Formula; Symmetry; Case; Method; Remark; Result
ZrSn₂O₆ (110); Cmmm; -; r2SCAN; -; γ_surf 1.51 J m⁻²
Nb17V6Tc8O16; P4/mmm; -; r²SCAN, with independent particles; -; "thin-film extinction coefficient (k) at λ = 365 nm 3.20; index of refraction of the film at 365 nm 2.84"
In₄Al₁₅BAs₂₀; P1; -; r²SCAN+rVV10; -; "elastic shear modulus 42 GPa; tensile modulus 105 GPa"
Mg₁₁SnAs₈; P3̄m1; temperature: 900, bands: hse06, carriers: electrons, doping: 19; strained cells' stresses (r²SCAN+rVV10); -; longitudinal modulus used as AMSET input 96 GPa
Na₂In₃Ge₃; P6₃cm; -; r2SCAN; -; "volumetric mass density 5.19 g cm⁻³; formation energy ΔEcp relative to the most competing phases 47 meV atom⁻¹; cohesion energy 2.75 eV atom⁻¹; density of states at the Fermi level 0.29 per eV per atom"
Y₂Zr₂N₃; C2/m; -; r2SCAN; -; "superconducting gap variation across the Fermi surface (r2SCAN, SOC-corrected where applicable) 177 %; London magnetic penetration depth of the defect-free crystal (r2SCAN plus any SOC correction) 85 nm; ξ_clean (r²SCAN, incl. spin-orbit coupling correction, if any) 899 nm; λep⟨(ħω)²⟩ in r²SCAN, including any correction for spin–orbit coupling 503 meV²; logarithmic average phonon frequency ω_log 29.1 meV"
K₃Na(TeO₃)₂; P3̄; -; r2SCAN; -; magnetic moment per atom 0.00 μB/atom
TiTa₄B₁₀; P6/mmm; spin-orbit: if heavy; Eliashberg theory (on r²SCAN's linear response, with PBEsol's spin-orbit correction); -; "superconducting critical temperature Tc (isotropic Migdal–Eliashberg, r2SCAN, with any spin–orbit coupling correction) 6.0 K; anisotropic Eliashberg Tc (r2SCAN, with any spin-orbit correction) 6.6 K; electron-phonon coupling parameter λel-ph 0.66; logarithmic average phonon frequency ω_log 27.5 meV; r2SCAN electronic specific heat coefficient γ, including any spin-orbit correction 15.85 mJ/(mol K²); London magnetic penetration depth of the defect-free crystal (r2SCAN plus any SOC correction) 35 nm"
chalcopyrite Ga₂SbAs; -; -; r²SCAN+rVV10; -; "volumetric mass density 5.51 g cm⁻³; formation energy ΔEcp relative to the most competing phases 17 meV atom⁻¹; cohesion energy 3.29 eV atom⁻¹"
silver dicyanamide; P2₁/m; -; r2SCAN; -; ion-clamped dielectric constant (r²SCAN) 3.85
Rb₇Na₃Er₄(IO₃)F₂₁; R3; gap: G0W0; G0W0@r²SCAN; 4f levels left out; calculated smallest direct gap from G₀W₀, neglecting the electron–hole interaction 8.50 eV
nitrogen trifluoride; P6₃mc; -; r²SCAN+rVV10; -; "volumetric mass density 2.18 g cm⁻³; cohesion energy 2.43 eV atom⁻¹"
aluminum arsenate; I4̄; -; r2SCAN; -; ion-clamped dielectric constant (r²SCAN) 2.30
In4Te2S; Pnnm; -; r²SCAN+rVV10; -; average volume per atom 29.5 Å³ per atom
Sb₄TeS₅; Pmn2₁; -; an optimally tuned hybrid with spin-orbit coupling; -; calculated energy gap 1.51 eV
hexagonal cadmium selenide; -; -; a photodiode's simulation (drift-diffusion, with HSE06's gap and carriers and r²SCAN+rVV10's spectrum); for evenly absorbed light, since the calculation absorbs none; "photodiode cut-off frequency 7.34 GHz; saturation photocurrent density 2080.7 A/cm²"